First-principles data

Mn2MgCaGe2 (#99) was studied in r2SCAN, where its volume per atom equals 20 Å³ per atom.
Within r2SCAN, Sr2YBiSe5 (C2/m) is found to have a volume per atom of 32 Å³ per atom.
GaFeB (#187) was studied in r2SCAN, where its volume per atom equals 11 Å³ per atom.
Within PBEsol, Sn4AuSc (#160) is found to have a volume per atom of 29 Å³ per atom.
GeSi2N4 (P21/m) was studied in r2SCAN, where its volume per atom equals 11 Å³ per atom.
FeMnMgS3 (#160) was studied in r2SCAN+rVV10, where its volume per atom equals 17 Å³ per atom.
Within r2SCAN+rVV10, HfSe (#164) (without spin polarization) is found to have a volume per atom of 24 Å³ per atom.
Sn3Au2Mn (#20) was studied in r2SCAN, where its volume per atom equals 22 Å³ per atom.
Within r2SCAN, Ti2HfC2 (#166) is found to have a volume per atom of 13 Å³ per atom.
Within r2SCAN, Rh5Co3 (#115) is found to have a volume per atom of 13 Å³ per atom.
Co2Mn3SiO10(OH)2 (Pm) was studied in r2SCAN+rVV10, where its volume per atom equals 8 Å³ per atom.
AuCuFe2P2 (#6) was studied in r2SCAN+rVV10, where its volume per atom equals 13 Å³ per atom.